DFT results

alpha-B (R-3m) was studied in optB86b-vdW, where its harmonic mean of the directional hole effective masses equals 0.290 m_0. As measured, B (β-rhombohedral, R-3m) has a hole mass of 1.8 m_e.
calcite CaCO3 (at 20 GPa) was studied in GLLB-SC, where its harmonic mean of the directional hole effective masses equals 3.484 m_0.
wurtzite BN was studied in mBJ, where its harmonic mean of the directional hole effective masses equals 0.713 m_0.
Within GLLB-SC, beryllium zinc sulfide (BeZn2S3) (P3m1, #156) (+3% biaxial strain in the (10-10) plane, other dimensions held) is found to have a harmonic mean of the directional hole effective masses of 0.501 m_0.
Within rev-vdW-DF2, magnesium oxide (MgO) (Fm-3m, #225) (+1.6% uniaxial strain along [001], other dimensions held) is found to have a harmonic mean of the directional hole effective masses of 0.849 m_0, a strain energy of 2.022 meV per atom and a uniaxial stress (+ tensile, − compressive) of 4.172 GPa.
B2NP (P-4m2, #115) was studied in rSCAN, where its harmonic mean of the directional hole effective masses equals 0.279 m_0.
B2PSb (R3m, #160) (+3% uniaxial strain along [0001]) was studied in r2SCAN+D4, where its harmonic mean of the directional hole effective masses equals 0.248 m_0, its strain energy equals 12.53 meV per atom and its uniaxial stress (+ tensile, − compressive) equals 8.993 GPa.
zinc-blende AlAs (F-43m) (-0.8% biaxial strain in the (111) plane) was studied in PBE+D3, where its harmonic mean of the directional hole effective masses equals 0.237 m_0, its strain energy equals 1.503 meV per atom and its average in-plane stress (tensile positive) equals -1.296 GPa.